Calculated properties

HSE06 predicts that a (0001)-oriented cadmium(II) oxide surface (P6₃/m, hexagonal) (5.6 Å film) has a calculated band gap of 2.4 eV. As measured, bulk CdO (Fm-3m) has an optical gap of 2.1 eV (mostly optical values, may exceed electronic gap). HISS gives a (112̄0)-oriented Mn₂AuN surface (R3̄m, rhombohedral) (7.2 Å film) a calculated band gap of 0.0 eV. HSE06 predicts that a (010)-oriented TaNbMo₂ surface (Cmm2, orthorhombic) (6.9 Å film) has a calculated band gap of 0.0 eV. PBEsol+DMFT gives the (110) surface of Ti3AlO (Cmcm) (5.8 Å film) a calculated band gap of 0.0 eV. HSE06 gives a (010)-oriented dihafnium nitride surface (Pnnm, orthorhombic) (5.4 Å film) a calculated band gap of 0.0 eV. HSE06 predicts that FeSi (Pm-3m) has a calculated band gap of 0.0 eV. In the lab, FeSi (cubic, P213) shows a band gap of 0.06 eV (approximate, below 100 K; gap closes at higher temperature). HSE06 predicts that the (010) surface of IrP2 (P21/c) (11.6 Å film) has a calculated band gap of 0.5 eV. Experimentally, bulk IrP2 (arsenopyrite, P21/c) has an optical gap of 1.1 eV (single crystal, 295 K, contains 0.24 wt% Sn and 0.006 wt% Cu, optical absorption). HISS predicts that Ti₂V₃Si₄ (P2₁/c, monoclinic) has a calculated band gap of 0.0 eV. HSE06 gives a (112̄0)-oriented ZnSn₂Bi surface (R3m, rhombohedral) (4.4 Å film) a calculated band gap of 0.0 eV. HSE06 predicts that Sn₄Se₃STe₄ (Cm, monoclinic) has a calculated band gap of 0.0 eV. HSEsol gives a (101̄0)-oriented MoCo₅ surface (P6̄2m, hexagonal) (3.8 Å film) a calculated band gap of 0.0 eV. HISS predicts that MgSc₃In₂ (P3̄m1, trigonal) has a calculated band gap of 0.0 eV. HSE06 gives Sc₃MoN₄ (P2/c, monoclinic) a calculated band gap of 0.0 eV. EV93 gives NbPt3Al2 (P4/mmm) a calculated band gap of 0.0 eV. HSE06 predicts that a (010)-oriented Hg₂Zn₃Se₄Te surface (R3m, rhombohedral) (8.4 Å film) has a calculated band gap of 1.8 eV. HSE06 predicts that MgSc₂Pd₄Sn (R3̄m, rhombohedral) has a calculated band gap of 0.0 eV. PBEsol predicts that a (0001)-oriented Cu₂Sn₃ surface (R3̄c, rhombohedral) (7.9 Å film) has a calculated band gap of 0.0 eV. HSE12s predicts that a (010)-oriented V₅Si surface (Cmmm, orthorhombic) (18.3 Å film) has a calculated band gap of 0.0 eV. HSEsol predicts that Au4In4SnBi3 (Pm) has a calculated band gap of 0.0 eV. r2SCAN gives a (112̄0)-oriented TaNbN₂ surface (P6̄m2, hexagonal) (7.3 Å film) a calculated band gap of 0.0 eV. OFR2 gives WPt₆Cu₅ (Cmmm, orthorhombic) a calculated band gap of 0.0 eV. r2SCAN predicts that the (001) surface of Ca2MgS3 (Immm) (11.6 Å film) has a calculated band gap of 3.0 eV. HSE06 gives Y2Fe3Al (P63/mmc) a calculated band gap of 0.0 eV. LDA predicts that a (110)-oriented InGa₂AlSe₆ surface (C2/c, monoclinic) (8.4 Å film) has a calculated band gap of 1.0 eV.